HSE06 hybrid DFT run on strontium manganese aluminum oxide (Sr3Mn2AlO9) (P-3m1) finished: sizes of the largest moments within atomic spheres (Mn) = 2.51 μB, sizes of the largest moments within atomic spheres (O) = 0.15 μB